Calculated properties

Ba2Pt4GaSn3 (space group P-4m2) was studied in r2SCAN, where its unscreened plasma energy of free electrons equals 4.09 eV, its least unscreened plasma energy over polarisations equals 2.99 eV, its lowest plasmon equals 11.75 eV, its plasmonic quality −ε1/ε2 at 633 nm equals 0.61, its sunlight absorbed by an opaque piece equals 37 % and its daylight through a 10 nm film equals 36 %.
Within r2SCAN, ScCu4Zn8 (space group I4/mmm) is found to have a unscreened plasma energy of free electrons of 4.87 eV, a least unscreened plasma energy over polarisations of 4.82 eV, a lowest plasmon of 12.94 eV, a plasmonic quality −ε1/ε2 at 633 nm of 1.1, a sunlight absorbed by an opaque piece of 29 % and a daylight through a 10 nm film of 34 %.
Within r2SCAN, Pd2PtTe4 (space group C2/m) is found to have a unscreened plasma energy of free electrons of 4.18 eV, a least unscreened plasma energy over polarisations of 3.66 eV, a lowest plasmon of 17.84 eV, a plasmonic quality −ε1/ε2 at 633 nm of 0.79, a sunlight absorbed by an opaque piece of 31 % and a daylight through a 10 nm film of 30 %.
Within r2SCAN, CaAu2SnGe (space group P4/nmm) is found to have a unscreened plasma energy of free electrons of 5.54 eV, a least unscreened plasma energy over polarisations of 5.42 eV, a lowest plasmon of 12.72 eV, a plasmonic quality −ε1/ε2 at 633 nm of 0.08, a sunlight absorbed by an opaque piece of 39 % and a daylight through a 10 nm film of 33 %.
Ba3Sn5 (space group Cmcm) was studied in r2SCAN, where its unscreened plasma energy of free electrons equals 2.09 eV, its least unscreened plasma energy over polarisations equals 1.80 eV, its lowest plasmon equals 10.81 eV, its sunlight absorbed by an opaque piece equals 53 %, its daylight through a 10 nm film equals 23 % and its width of hyperbolic range equals 0.00 eV.
Within r2SCAN, CaV2Ru3 (space group P4/mmm) is found to have a unscreened plasma energy of free electrons of 2.95 eV, a least unscreened plasma energy over polarisations of 2.52 eV, a lowest plasmon of 10.95 eV, a sunlight absorbed by an opaque piece of 38 %, a daylight through a 10 nm film of 10 % and a width of hyperbolic range of 0.00 eV.
Within r2SCAN, La3Pt13B2 (space group P6/mmm) is found to have a unscreened plasma energy of free electrons of 3.21 eV, a least unscreened plasma energy over polarisations of 2.77 eV, a lowest plasmon of 12.11 eV, a plasmonic quality −ε1/ε2 at 633 nm of 0.15, a sunlight absorbed by an opaque piece of 38 % and a daylight through a 10 nm film of 21 %.
Within r2SCAN, Zn3Ga3Al (space group P63/m) is found to have a unscreened plasma energy of free electrons of 9.63 eV, a least unscreened plasma energy over polarisations of 9.48 eV, a lowest plasmon of 13.60 eV, a plasmonic quality −ε1/ε2 at 633 nm of 4.8, a sunlight absorbed by an opaque piece of 5 % and a daylight through a 10 nm film of 10 %.
VCoPdPt (space group I-4m2) was studied in r2SCAN, where its unscreened plasma energy of free electrons equals 3.92 eV, its lowest plasmon equals 22.10 eV, its plasmonic quality −ε1/ε2 at 633 nm equals 0.14, its sunlight absorbed by an opaque piece equals 36 %, its daylight through a 10 nm film equals 14 % and its width of hyperbolic range equals 0.00 eV.
Ag3F2 (space group I4/mmm) was studied in r2SCAN, where its unscreened plasma energy of free electrons equals 3.79 eV, its least unscreened plasma energy over polarisations equals 1.56 eV, its lowest plasmon equals 1.89 eV, its interband onset equals 2.27 eV, its width of clear window above plasmon equals 0.39 eV and its sunlight absorbed by an opaque piece equals 56 %.
Y3PdAl3Si2 (space group P-62m) was studied in r2SCAN, where its unscreened plasma energy of free electrons equals 3.12 eV, its least unscreened plasma energy over polarisations equals 2.69 eV, its lowest plasmon equals 15.14 eV, its sunlight absorbed by an opaque piece equals 48 %, its daylight through a 10 nm film equals 22 % and its width of hyperbolic range equals 0.00 eV.
Within r2SCAN, HfTiNbAu (space group P4mm) is found to have a unscreened plasma energy of free electrons of 5.09 eV, a least unscreened plasma energy over polarisations of 4.21 eV, a lowest plasmon of 13.34 eV, a plasmonic quality −ε1/ε2 at 633 nm of 0.22, a sunlight absorbed by an opaque piece of 38 % and a daylight through a 10 nm film of 25 %.
Zr4Ni2S (space group C2/m) was studied in r2SCAN, where its unscreened plasma energy of free electrons equals 3.31 eV, its least unscreened plasma energy over polarisations equals 2.45 eV, its lowest plasmon equals 17.16 eV, its plasmonic quality −ε1/ε2 at 633 nm equals 0.10, its sunlight absorbed by an opaque piece equals 44 % and its daylight through a 10 nm film equals 26 %.
Within r2SCAN, La3Mg2Pd4 (space group C2/m) is found to have a unscreened plasma energy of free electrons of 2.94 eV, a least unscreened plasma energy over polarisations of 2.39 eV, a lowest plasmon of 9.51 eV, a plasmonic quality −ε1/ε2 at 633 nm of 0.41, a sunlight absorbed by an opaque piece of 41 % and a daylight through a 10 nm film of 40 %.
TaNb2O6 (space group P42/mnm) was studied in r2SCAN, where its unscreened plasma energy of free electrons equals 2.19 eV, its least unscreened plasma energy over polarisations equals 1.04 eV, its lowest plasmon equals 1.25 eV, its width of clear window above plasmon equals 0.36 eV, its sunlight absorbed by an opaque piece equals 68 % and its daylight through a 10 nm film equals 67 %.
Within r2SCAN, ScRhAu2 (space group I4/mmm) is found to have a unscreened plasma energy of free electrons of 3.56 eV, a least unscreened plasma energy over polarisations of 2.95 eV, a lowest plasmon of 6.55 eV, a sunlight absorbed by an opaque piece of 45 %, a daylight through a 10 nm film of 19 % and a width of hyperbolic range of 0.00 eV.
Within r2SCAN, Sr2MgTaO6 (space group Fm-3m) is found to have a unscreened plasma energy of free electrons of 2.01 eV, a lowest plasmon of 1.30 eV, a width of clear window above plasmon of 4.04 eV, a sunlight absorbed by an opaque piece of 79 %, a daylight through a 10 nm film of 98 % and a mean interband ε2 from 800 to 2500 nm of 1.9.
TaV2PtN (space group P4/mmm) was studied in r2SCAN, where its unscreened plasma energy of free electrons equals 3.69 eV, its lowest plasmon equals 14.02 eV, its sunlight absorbed by an opaque piece equals 45 %, its daylight through a 10 nm film equals 17 % and its mean interband ε2 from 800 to 2500 nm equals 30.
CeGa6 (space group P4/nbm) was studied in r2SCAN, where its unscreened plasma energy of free electrons equals 3.46 eV, its least unscreened plasma energy over polarisations equals 2.09 eV, its lowest plasmon equals 13.95 eV, its sunlight absorbed by an opaque piece equals 38 %, its daylight through a 10 nm film equals 13 % and its width of hyperbolic range equals 0.00 eV.
Within r2SCAN+rVV10, CuSb2 (space group P-3m1) is found to have a unscreened plasma energy of free electrons of 7.56 eV, a least unscreened plasma energy over polarisations of 6.96 eV, a lowest plasmon of 15.91 eV, a plasmonic quality −ε1/ε2 at 633 nm of 1.1, a sunlight absorbed by an opaque piece of 21 % and a daylight through a 10 nm film of 15 %.
Within r2SCAN, Ba2Rh2Zn3 (space group C2/m) is found to have a unscreened plasma energy of free electrons of 3.30 eV, a least unscreened plasma energy over polarisations of 2.53 eV, a lowest plasmon of 9.74 eV, a plasmonic quality −ε1/ε2 at 633 nm of 0.13, a sunlight absorbed by an opaque piece of 42 % and a daylight through a 10 nm film of 31 %.
Within r2SCAN, Lu3BC3 (space group Cmcm) is found to have a unscreened plasma energy of free electrons of 2.08 eV, a lowest plasmon of 17.24 eV, a sunlight absorbed by an opaque piece of 65 %, a daylight through a 10 nm film of 46 %, a width of hyperbolic range of 0.00 eV and a mean interband ε2 from 800 to 2500 nm of 7.7.
Within r2SCAN, Au2Zn (space group Immm) is found to have a unscreened plasma energy of free electrons of 8.76 eV, a least unscreened plasma energy over polarisations of 8.55 eV, a plasmonic quality −ε1/ε2 at 633 nm of 2.0, a sunlight absorbed by an opaque piece of 19 %, a daylight through a 10 nm film of 38 % and a width of hyperbolic range of 0.00 eV.
La3Hf (space group I4/mmm) was studied in r2SCAN, where its unscreened plasma energy of free electrons equals 4.09 eV, its least unscreened plasma energy over polarisations equals 4.03 eV, its lowest plasmon equals 10.66 eV, its plasmonic quality −ε1/ε2 at 633 nm equals 0.60, its sunlight absorbed by an opaque piece equals 27 % and its daylight through a 10 nm film equals 18 %.